{"compound": "overall reaction 5 Mo(CO)₆(g) + 3 SiHCl₃(g) + 3 H₂(g) ⟶ Mo₅Si₃(s) + 30 CO(g) + 9 HCl(g)", "method": "ωB97M(2) with measured sublimation enthalpies and rev-vdW-DF2's formation energy of the solid", "remark": "the same calculation in ωB97M-V missed its lab check", "reaction enthalpy at 298 K [eV]": 18.76}
{"compound": "reaction 1/2 [RuCl2(CO)3]2(g) + 2/3 AlH3(N(CH3)3)(g) → Ru(s) + 2/3 AlCl3(g) + 2/3 N(CH3)3(g) + 3 CO(g) + H2(g)", "method": "ωB97M(2) with measured sublimation enthalpies", "remark": "the same calculation in ωB97M-V missed its lab check", "reaction enthalpy at 298 K [eV]": 0.55}
{"compound": "reaction Ni(acac)2(g) → Ni(s) + 3 C2H4(g) + 4 CO(g) + H2(g)", "system": "acac: acetylacetonate", "method": "CCSD(T) with measured sublimation enthalpies", "reaction enthalpy at 298 K [eV]": 4.68}
{"compound": "reaction 2 Ni(dmap)2(g) + SiHCl3(g) + H2(g) → Ni2Si(s) + 2 Hdmap(g) + 2 CH3N(CH3)CH2C(CH3)O(g) + 3 HCl(g)", "system": "Hdmap: 1-dimethylamino-2-propanol, dmap: 1-dimethylamino-2-propoxide", "method": "ωB97M(2) with measured sublimation enthalpies and rev-vdW-DF2's formation energy of the solid", "remark": "the same calculation in ωB97M-V missed its lab check", "reaction enthalpy at 298 K [eV]": 2.33}